Calculated properties

formula & system & theory & remark & result \\
\hline
amorphous gallium zinc oxide with an atomic Ga:Zn ratio of 2:1 & O atom (bonded to 2 Ga and 1 Zn; 2.95 Å from the defect) at an O vacancy (charge +2; the missing O was bonded to 2 Ga and 1 Zn; nearest metals Zn at 2.6 Å, Zn at 3.0 Å, Ga at 3.1 Å, Ga at 3.2 Å and Ga at 3.6 Å) & r²SCAN & such values missed their lab check; a learned potential made the glass & ¹⁷O NMR quadrupolar coupling parameter C_Q -6.04 MHz; asymmetry parameter of the nuclear quadrupole interaction 0.66 \\
amorphous In-Ga-Zn oxide (In:Ga:Zn = 2:1:3) & O atom (bonded to 2 In, 1 Ga and 1 Zn at 1.88 to 2.26 Å), defect-free, quenched sample 5 & r²SCAN & such values missed their lab check; a learned potential made the glass; the sign means little, as η is near 1 & ¹⁷O NMR quadrupolar coupling parameter C_Q -1.86 MHz; asymmetry parameter of the nuclear quadrupole interaction 0.98 \\
a-InGaZnO (In:Ga:Zn = 2:3:1) & O atom (bonded to 2 In and 1 Ga; 3.26 Å from the defect) at an O vacancy holding one H (charge +1; as H on metal; the missing O was bonded to 3 In and 1 Ga; nearest metals In at 2.3 Å, In at 2.4 Å, Ga at 2.4 Å, In at 2.5 Å and Ga at 2.8 Å) & HSE06 on r²SCAN geometries & such values missed their lab check; a learned potential made the glass & ¹⁷O NMR quadrupolar coupling parameter C_Q 5.36 MHz \\
a-InGaZnO (In:Ga:Zn = 1:2:1) & O atom (bonded to 1 In, 2 Ga and 1 Zn; 2.51 Å from the defect) at interstitial H (charge +1; as a hydroxyl; nearest metals Ga at 2.4 Å, Ga at 2.5 Å, Zn at 2.9 Å, In at 3.1 Å and Ga at 3.2 Å) & HSE06 on r²SCAN geometries & such values missed their lab check; a learned potential made the glass & ¹⁷O NMR quadrupolar coupling parameter C_Q -2.30 MHz \\
amorphous gallium zinc oxide with an atomic Ga:Zn ratio of 1:1 & O atom (bonded to 2 Ga and 1 Zn at 1.88 to 2.03 Å), defect-free, quenched sample 7 & HSE06 on r²SCAN geometries & such values missed their lab check; a learned potential made the glass & ¹⁷O NMR quadrupolar coupling parameter C_Q 6.42 MHz \\
a-InGaZnO (In:Ga:Zn = 1:4:1) & O atom (bonded to 2 Ga and 1 Zn; 3.05 Å from the defect) at an O vacancy holding one H (charge -1; as H on metal; the missing O was bonded to 1 In, 2 Ga and 1 Zn; nearest metals Zn at 2.1 Å, In at 2.2 Å, Ga at 2.2 Å, Ga at 2.8 Å and Zn at 3.1 Å) & HSE06 on r²SCAN geometries & such values missed their lab check; a learned potential made the glass; it may ionize in a larger cell; metals trap two of the electrons, and in HSE06 such forms are almost never as stable as charge +1 & ¹⁷O NMR quadrupolar coupling parameter C_Q 5.62 MHz \\
amorphous In-Ga oxide (In:Ga = 1:2) & O atom (bonded to 1 In and 2 Ga; 3.57 Å from the defect) at an O vacancy (charge +2; the missing O was bonded to 3 Ga; nearest metals Ga at 2.1 Å, Ga at 2.4 Å, Ga at 2.5 Å, In at 3.2 Å and Ga at 3.3 Å) & LAK on r²SCAN geometries & such values missed their lab check; a learned potential made the glass & ¹⁷O NMR quadrupolar coupling parameter C_Q 5.64 MHz \\
amorphous indium zinc oxide with an atomic In:Zn ratio of 5:1 & O atom (bonded to 3 In and 1 Zn at 2.10 to 2.12 Å), defect-free, quenched sample 4 & r²SCAN & such values missed their lab check; a learned potential made the glass & ¹⁷O NMR quadrupolar coupling parameter C_Q 2.99 MHz; asymmetry parameter of the nuclear quadrupole interaction 0.19 \\
amorphous indium zinc oxide with an atomic In:Zn ratio of 1:3 & O atom (bonded to 1 In and 3 Zn; 2.49 Å from the defect) at an O vacancy holding one H (charge -1; as H on metal; the missing O was bonded to 2 In and 2 Zn; nearest metals Zn at 1.9 Å, In at 1.9 Å, Zn at 2.1 Å, In at 2.4 Å and Zn at 2.7 Å) & HSE06 on r²SCAN geometries & such values missed their lab check; a learned potential made the glass; it may ionize in a larger cell; metals trap two of the electrons, and in HSE06 such forms are almost never as stable as charge +1; the sign means little, as η is near 1 & ¹⁷O NMR quadrupolar coupling parameter C_Q -1.02 MHz \\
a-InGaZnO (In:Ga:Zn = 1:3:6) & O atom (bonded to 1 In, 1 Ga and 2 Zn; 3.88 Å from the defect) at an O vacancy (charge +2; the missing O was bonded to 2 Ga and 1 Zn; nearest metals Ga at 1.8 Å, Zn at 1.9 Å, Ga at 2.7 Å, In at 3.1 Å and Zn at 3.1 Å) & HSE06 on r²SCAN geometries & such values missed their lab check; a learned potential made the glass & ¹⁷O NMR quadrupolar coupling parameter C_Q 1.53 MHz \\
a-InGaZnO (In:Ga:Zn = 5:1:6) & O atom (bonded to 4 Zn; 2.83 Å from the defect) at interstitial H (charge -1; as a hydroxyl; nearest metals Zn at 2.3 Å, Zn at 2.4 Å, Zn at 2.5 Å, In at 2.5 Å and Zn at 2.8 Å) & LAK on r²SCAN geometries & such values missed their lab check; a learned potential made the glass; it may ionize in a larger cell; metals trap two of the electrons, and in HSE06 such forms are almost never as stable as charge +1; the sign means little, as η is near 1 & ¹⁷O NMR quadrupolar coupling parameter C_Q -1.80 MHz \\
amorphous In-Zn oxide (In:Zn = 1:1) & O atom (bonded to 1 In and 3 Zn at 2.04 to 2.14 Å), defect-free, quenched sample 6 & r²SCAN & such values missed their lab check; a learned potential made the glass & ¹⁷O NMR quadrupolar coupling parameter C_Q -2.53 MHz; asymmetry parameter of the nuclear quadrupole interaction 0.75 \\